Crystal & Symmetry & System & Method & Remark & Result & experiment \\
\hline
Ge2HfTa2Zr & I4mm & - & DFT-r2SCAN & - & volume 18.4 Å³/atom & - \\
AlSbTi & P4/nmm & - & PBEsol+DMFT & - & largest lasting moment of a d shell in the paramagnet 0.310 μB; largest instantaneous moment of a d shell 1.680 μB; mass enhancement of the quasiparticles 1.248 & - \\
In3GaP3As & Pm & - & DFT-PBEsol & - & lowest optical phonon at the zone centre (negative if imaginary) 52.91 cm⁻¹ & - \\
ordered In0.2Al0.8P & R3m & +0.5% biaxial strain in the (0001) plane & M05-2X & - & calculated smallest direct gap 4.976 eV & - \\
ordered GaP0.6As0.4 & Imm2 & - & DFT-r2SCAN & - & lowest optical phonon at the zone centre (negative if imaginary) 74.96 cm⁻¹; mean lattice thermal conductivity at 300 K 36.52 W/(m K); mean lattice thermal conductivity at 300 K with a single isotope of each element 37.59 W/(m K) & - \\
InLu2Zr & P4/mmm & on the lattice of Sc2ZrIn & DFT-HSE06 & doubtful & mean Fermi velocity 4.710 10⁵ m/s & - \\
rock-salt GaN & Fm-3m & - & DFT-r2SCAN & - & density 7.376 g/cm³; mean distance to the nearest neighbour 2.112 Å; lattice constant a 4.225 Å; shortest distance from Ga to another atom 2.112 Å & GaN (wurtzite, P63mc): density = 6.15 g/cm³ \\
LaCu2BiO2Se2 & P4mm & +1.5% biaxial strain in the (100) plane & LC-ωPBE & - & calculated smallest direct gap 5.313 eV & - \\
Ba3Ga2O6 & I4/mmm & - & mBJ & - & hole mass (harmonic mean over directions) 1.374 m_e & - \\
ZrMoSe3Te & P3m1 & at 2 GPa & DFT (LDA) & - & density of states within about 0.2 eV of the Fermi level 0.616 states/eV per atom & - \\
Br5Cs2KOZr & I4mm & - & r2SCAN+rVV10 & doubtful & hole mass (harmonic mean over directions) 1.271 m_e & - \\
CdHg3S3Se & R3m & - & DFT-PBEsol & - & shear modulus (Hill average) 15.49 GPa; Young's modulus (Hill average) 42.67 GPa; elastic constant C11 84.12 GPa; elastic constant C12 47.30 GPa; elastic constant C13 41.95 GPa; elastic constant C33 90.25 GPa & - \\
ZrAuGe2 & P4/nmm & - & rev-vdW-DF2 & - & density of states within about 0.2 eV of the Fermi level 0.454 states/eV per atom & - \\
AgAuLaMg & R3m & - & PET-MAD-S 1.6 (machine-learned potential) & - & lowest optical phonon at the zone centre (negative if imaginary) 76.98 cm⁻¹ & - \\
NiInCu2 & I-4m2 & on the lattice of NiAgCu2 & WC & - & calculated band gap 0.00 eV & - \\
CaO3 & Aea2 & +0.5% biaxial strain in the (001) plane & DFT-r2SCAN & - & lowest optical phonon at the zone centre (negative if imaginary) 90.08 cm⁻¹; mean electronic relative permittivity 3.001; long-wavelength refractive index (mean over directions) 1.732 & - \\